bare Co(0001), reaction C4H7O* → C3H7* + CO* at a full inhibitor layer of butanal (bound by butanal → C4H7O* + ½ H2; 6.1 per nm²), 1.47 nm² cell by transition-state theory on r2SCAN+rVV10 (remark: this method missed its lab check on layers' densities and losses; the products may lie far above their lowest places; with estimated vibrations) => log10 of the rate constant of the reverse reaction in s⁻¹ at 250 °C 6.5
bare tungsten(110), reaction [C6H6N]* + AlCl3 → Cl* + [C6H6N]AlCl2* at a full inhibitor layer of aniline (bound by aniline → C6H6N* + ½ H2; 2.7 per nm²), 1.48 nm² supercell by rev-vdW-DF2//r2SCAN+rVV10 (remark: not checked against measurements) => apparent activation energy relative to the separated reactants -0.44 eV, activation barrier from the adsorbed state 1.15 eV, ΔE_rxn (separated reactants → adsorbed products) -1.28 eV
bare rhodium(111), reaction MoCl5 → MoCl4* + Cl* at a full inhibitor layer of (dimethylamino)trimethylsilane (bound by SiMe3(NMe2) → SiC5H14N* + ½ H2; 2.0 per nm²), less one molecule per cell,, 0.99 nm² supercell by r2SCAN+rVV10 (remark: r2SCAN+rVV10's magnetism here may be an artefact) => Bader net atomic charge of the reacting Mo at the saddle point 1.56 e, Bader net atomic charge of the reacting Cl at the saddle point -0.49 e
bare Pt(111), reaction Ru(tmm)(CO)3 → C7H5O3Ru* + H* (by C-H scission; Ru(tmm)(CO)3 = tricarbonyl(trimethylenemethane)ruthenium) at a full inhibitor layer of butylphosphonic acid (bound by BuPO3H2 → PC4H10O3* + ½ H2; 4.8 per nm²), less one molecule per cell,, 1.67 nm² cell by rev-vdW-DF2//r2SCAN+rVV10 (remark: not checked against measurements; an unconfirmed saddle; the reference layer relaxed to a lower form) => apparent activation energy relative to the separated reactants 1.16 eV, activation barrier from the adsorbed state 1.79 eV, ΔETS = ETS(with inhibitor) − ETS(without inhibitor), best site on each surface 3.48 eV
a-SiO2 in the dried state (surface concentration of free OH: 1.4/nm²) with Si sites that are strained and exposed, bis(ethylcyclopentadienyl)ruthenium adsorbed on a full inhibitor layer of butanethiol (bound by BuSH → C4H9S* + H*; 0.7 per nm²), 1.45 nm² supercell by rev-vdW-DF2//r2SCAN+rVV10 (remark: not checked against measurements; one patch of a glass that a learned potential made; the slab has a lower form) => adsorption energy for molecular (undissociated) adsorption, negative if favorable -0.82 eV
OH-terminated amorphous HfO2 (6.7 OH nm⁻²), reaction O-[C2H6ClSi]* + Hf(NMe2)4 → O-Hf(NMe2)3* + [C2H6ClSi]NMe2 (Hf(NMe2)4 = tetrakis(dimethylamido)hafnium) at a full inhibitor layer of dichlorodimethylsilane (bound by SiMe2Cl2 + H* → SiC2H6Cl* + HCl; 3.3 per nm²), surface cell area 1.19 nm², p = 10 Pa by transition-state theory on rev-vdW-DF2//r2SCAN+rVV10 (remark: not checked against measurements; a higher saddle may lie on the way; an unconfirmed saddle; one patch of a glass that a learned potential made; with estimated vibrations) => Arrhenius activation energy of the reaction from the adsorbed state at 250 °C 1.51 eV, log10 of the forward rate constant from the adsorbed state (s⁻¹) at 250 °C -3.9, base-10 logarithm of the reactive sticking coefficient, 250 °C -19.9
bare Cu(100), tricarbonyl(trimethylenemethane)ruthenium adsorbed on a full inhibitor layer of butanethiol (bound by BuSH → C4H9S* + ½ H2; 5.9 per nm²), less one molecule per cell,, 1.01 nm² cell by rev-vdW-DF2//r2SCAN+rVV10 (remark: not checked against measurements; the reference layer relaxed to a lower form) => adsorption energy for molecular (undissociated) adsorption, negative if favorable -0.32 eV
Si0.5Ge0.5(100)-(2×1), with one H on each dimer atom, reaction Ge-H* + Si3H8 → Ge-SiH3* + SiH3(SiH3), 1.22 nm² cell by ωB97M-V//r2SCAN+rVV10 (remark: not checked against measurements; one random arrangement of the alloy) => ΔE_rxn (separated reactants → adsorbed products) -0.74 eV, ΔEr for non-interacting reactants going to non-interacting products -0.41 eV, reaction energy for desorption of the gaseous product 0.33 eV
bare TiN(100), MoCl5 adsorbed on a full inhibitor layer of pentanenitrile (bound by BuCN → C5H8N* + ½ H2; 2.8 per nm²), 1.78 nm² cell, gas at 10 Pa by transition-state theory on r2SCAN+rVV10 (remark: not checked against measurements; with estimated vibrations) => log10 of the equilibrium fractional coverage by the intact molecule at 400 °C, ignoring reactions 0.0
bare molybdenum(110), reaction [C8H17O3P]H* + MoO2Cl2 → [C8H17O3P]MoOCl2(OH)* at a full inhibitor layer of octylphosphonic acid (bound by OctPO3H2 → PC8H18O3* + ½ H2; 5.9 per nm²), less one molecule per cell,, surface cell area 1.54 nm², p = 10 Pa by transition-state theory on r2SCAN+rVV10 (remark: not checked against measurements; an unconfirmed saddle; other bonds change too; the product can fall back, so it assumes a further step that takes 1 s; the reference layer relaxed to a lower form; with estimated vibrations) => log₁₀ of the net reaction rate per surface site (s⁻¹) at 250 °C, side reactions ignored -7.5, log₁₀ of the net reaction rate per surface site (s⁻¹) at 400 °C, side reactions ignored -9.0, log₁₀ of the net reaction rate per surface site (s⁻¹) at 550 °C, side reactions ignored -9.9
bare ruthenium(0001), Si(NCO)4 adsorbed, 1.01 nm² supercell by optB88-vdW//r2SCAN+rVV10 (remark: not checked against measurements) => adsorption energy for molecular (undissociated) adsorption, negative if favorable -2.28 eV
hydroxylated monoclinic ZrO2(-111), with 4.5 bridging OH per nm², tris(acetylacetonato)ruthenium adsorbed, 1.33 nm² cell, gas at 10 Pa by transition-state theory on rev-vdW-DF2//r2SCAN+rVV10 (remark: not checked against measurements; a lower, reacted state exists) => log10 of the equilibrium fractional coverage by the intact molecule at 250 °C, ignoring reactions -7.1
hydroxylated (0001) surface of wurtzite ZnO with 5.6 bridging OH groups per nm², reaction MoCl5 → MoCl4* + Cl* at a full inhibitor layer of aniline (bound by aniline + OH* → C6H6N* + H2O; 4.9 per nm²), less one molecule per cell,, 1.44 nm² supercell by r2SCAN+rVV10 (remark: not checked against measurements; the inhibitors move aside, over an unknown barrier; the polar slab has an unscreened field; the top may be a constrained point on the way into the layer; the top of the way in, as none of the reaction's own was located) => apparent activation energy relative to the separated reactants -0.76 eV, ΔETS = ETS(with inhibitor) − ETS(without inhibitor), best site on each surface 3.52 eV
Cu2O(100) with 5.6 bridging OH per nm² (a model of copper's native oxide), carrying the product of O-H* + CoCp2 → O-Co(C5H5)* + CpH, H2 adsorbed, 1.43 nm² supercell by r2SCAN+rVV10 (remark: a bond of the adsorbed molecule is much longer than in the gas; the precursor's own reaction is doubtful) => Δμz of the cell on adsorption, with z along the outward normal and positive meaning positive end outward 0.27 e Å, zero-point energy correction to the adsorption energy 0.15 eV, harmonic adsorption entropy at 250 °C and 1 bar -131 J/(mol K)
disordered RuO2/Ru(0001) with 3.8 OH nm⁻², a stand-in for ruthenium's native oxide, reaction O-H* + Ti(NMe2)4 → O-Ti(NMe2)3* + HNMe2 (Ti(NMe2)4 = tetrakis(dimethylamido)titanium), surface cell area 1.57 nm², p = 10 Pa by transition-state theory on r2SCAN+rVV10 (remark: this method missed its lab check on sticking probabilities; a structure isn't fully relaxed; one patch of a glass that a learned potential made) => log10 of the rate constant of the reverse reaction in s⁻¹ at 250 °C 7.0, base-10 logarithm of the reactive sticking coefficient, 250 °C 0.0
amorphous Si3N4 with 4.3 NH2 and 4.3 NH per nm², reaction N-H* + HfCl4 → N-HfCl3* + HCl at a full inhibitor layer of (3-aminopropyl)triethoxysilane (bound by APTES → SiC9H22NO3* + H*; 1.7 per nm²), 1.16 nm² cell by rev-vdW-DF2//r2SCAN+rVV10 (remark: not checked against measurements; its edge-sharing tetrahedra may be unusually reactive; one patch of a glass that a learned potential made; the reference layer relaxed to a lower form; the slab has a lower form) => apparent activation energy relative to the separated reactants -0.27 eV, activation barrier from the adsorbed state 1.36 eV, ΔETS = ETS(with inhibitor) − ETS(without inhibitor), best site on each surface 0.80 eV
amorphous MoO3 with 4.1 OH per nm² (a model of molybdenum's native oxide), reaction C4H12NOSi* + H* → C4H13NOSi at a full inhibitor layer of bis(dimethylamino)dimethylsilane (bound by SiMe2(NMe2)2 + H* → SiC4H12N* + C2H7N; 2.0 per nm²), 1.46 nm² cell by rev-vdW-DF2//r2SCAN+rVV10 (remark: r2SCAN+rVV10 missed its lab check on layers' densities and losses; one patch of a glass that a learned potential made) => activation barrier 1.58 eV, energy of reaction to the separated products 1.90 eV
native cobalt oxide, modelled as wurtzite CoO(0001) with 5.7 bridging OH/nm², reaction Ru(tmm)(CO)3 → Ru(tmm)(CO)2* + CO (Ru(tmm)(CO)3 = tricarbonyl(trimethylenemethane)ruthenium) at a full inhibitor layer of butanethiol (bound by BuSH + OH* → C4H9S* + H2O; 5.7 per nm²), 1.40 nm² supercell by r2SCAN+rVV10 (remark: not checked against measurements; a structure isn't fully relaxed; from a constrained structure, not a true saddle) => apparent activation energy relative to the separated reactants 7.44 eV, activation barrier from the adsorbed state 7.82 eV, ΔETS = ETS(with inhibitor) − ETS(without inhibitor), best site on each surface 6.75 eV
GaN(0001) surface terminated by OH on three quarters of the top Ga and by H2O on the remaining quarter, HfCl4 adsorbed, 1.05 nm² supercell by optB88-vdW//r2SCAN+rVV10 (remark: not checked against measurements; includes a surface proton's move; the polar slab has an unscreened field; the slab has a lower form) => adsorption energy for molecular (undissociated) adsorption, negative if favorable -1.92 eV
amorphous Al2O3 with 7.2 OH per nm², bis(tert-butylimido)bis(dimethylamido)molybdenum adsorbed on a full inhibitor layer of acetic acid (bound by AcOH + OH* → C2H3O2* + H2O; 5.4 per nm²), 1.11 nm² cell by optB88-vdW//r2SCAN+rVV10 (remark: not checked against measurements; crowded by its periodic images; one patch of a glass that a learned potential made; the reference layer relaxed to a lower form; the slab has a lower form) => adsorption energy for molecular (undissociated) adsorption, negative if favorable -1.14 eV
clean NiAl (110) facet, reaction Ru(dmbd)(CO)3 → Ru(dmbd)(CO)2* + CO* (Ru(dmbd)(CO)3 = tricarbonyl(2,3-dimethylbutadiene)ruthenium), surface cell area 0.92 nm², p = 10 Pa by transition-state theory on r2SCAN+rVV10 (remark: this method missed its lab check on sticking probabilities; a higher saddle may lie on the way; the adsorbed molecule has a nearly broken bond) => Arrhenius activation energy of the reaction from the adsorbed state at 250 °C 0.00 eV, log10 of the attempt frequency for reaction from the adsorbed state in s⁻¹ at 250 °C 12.5, log10 of the forward rate constant from the adsorbed state (s⁻¹) at 250 °C 12.5, log10 of the gross forward rate per site in s⁻¹ at 250 °C, not corrected for the reverse reaction 4.1
Ge(100)-(2×1), with one H on each dimer atom, reaction Ge-H* + Hf(NMe2)4 → Ge-Hf(NMe2)3* + HNMe2 (Hf(NMe2)4 = tetrakis(dimethylamido)hafnium), 1.28 nm² cell by r2SCAN+rVV10 => H–N separation at the saddle point for the bond that forms 1.46 angstrom, Hf–Ge separation at the saddle point for the bond that forms 4.39 angstrom, dTS(Ge–H) of the bond cleaved in the reaction 1.74 angstrom, dTS(Hf–N) of the bond cleaved in the reaction 2.13 angstrom, lower bound on the magnitude of the imaginary vibrational frequency at the transition state 738 cm⁻¹, zero-point energy of the transition state less that of the separated reactants 0.02 eV
model native oxide of W: a-WO3, 4.1 OH nm⁻², MoO2Cl2 adsorbed on a full inhibitor layer of 3-hexyne (bound by hexyne + H* → C6H11*; 2.7 per nm²), surface cell area 1.46 nm², p = 10 Pa by transition-state theory on HSE06-D3(BJ)//r2SCAN+rVV10 (remark: not checked against measurements; one patch of a glass that a learned potential made; with estimated vibrations) => log10 of the equilibrium fractional coverage by the intact molecule at 400 °C, ignoring reactions -8.5
bare C54-TiSi2(001), reaction HfCp(OMe)3 → Hf(C5H5)(OMe)2* + OMe* (HfCp(OMe)3 = (cyclopentadienyl)trimethoxohafnium), 1.57 nm² cell by RPBE//r2SCAN+rVV10 (remark: r2SCAN+rVV10 missed its lab check on barriers; other bonds change too; the slab has a lower form) => activation barrier from the adsorbed state 0.43 eV, apparent activation energy relative to the separated reactants -0.60 eV
(0001)-oriented 4H-SiC whose topmost Si atoms each carry one OH, reaction Mo(PhEt)2 → Mo(PhEt)* + PhEt (Mo(PhEt)2 = bis(ethylbenzene)molybdenum), 0.98 nm² supercell by HSE06-D3(BJ)//r2SCAN+rVV10 (remark: r2SCAN+rVV10 missed its lab check on barriers; a lower path may exist; an electron probably moves on adsorption; crowded by its periodic images; on the hexagonally stacked one of this polytype's two terraces; the path was followed in a higher electronic state; the saddle covers only part of the step; the saddle may be that of another motion) => activation barrier from the adsorbed state 2.32 eV
OH-terminated amorphous InGaZnO4 (6.9 OH nm⁻²), reaction RuCp2 → Ru(C5H5)* + C5H5* (RuCp2 = bis(cyclopentadienyl)ruthenium), 1.16 nm² supercell by rev-vdW-DF2//r2SCAN+rVV10 (remark: r2SCAN+rVV10 missed its lab check on barriers; one patch of a glass that a learned potential made; other bonds change too; the saddle may be that of another motion; the slab has a lower form) => activation barrier from the adsorbed state 2.65 eV, apparent activation energy relative to the separated reactants 1.80 eV
Si(100)-(2×1), with one NH2 and one H on each dimer, and every NH2 on the same side of the row, reaction MoCl5 → MoCl5* (in which the surface's Si-Si bond parts), 1.18 nm² cell by r2SCAN+rVV10 => Cl–Si separation at the saddle point for the bond that forms 2.31 angstrom, Si-Si distance at the transition state, for a bond that the reaction breaks 2.94 angstrom, lower bound on the magnitude of the imaginary vibrational frequency at the transition state 133 cm⁻¹
bare c-TaN(100) (distorted), reaction [C5H4N]* + MoCl5 → Cl* + [C5H4N]MoCl4* at a full inhibitor layer of pyridine (bound by pyridine → C5H4N* + ½ H2; 5.2 per nm²), surface cell area 1.54 nm², p = 10 Pa by transition-state theory on r2SCAN+rVV10 (remark: not checked against measurements; a structure isn't fully relaxed; each molecule is taken to wait as the bound ion; from a constrained structure, not a true saddle; the adsorbed precursor is ionized, so this holds only at about one per cell; the ideal slab's distortion is peculiar to this cell; the reference layer relaxed to a lower form; with estimated vibrations) => log10 of the attempt frequency for reaction from the adsorbed state in s⁻¹ at 400 °C 10.4, log10 of the forward rate constant from the adsorbed state (s⁻¹) at 400 °C -27.1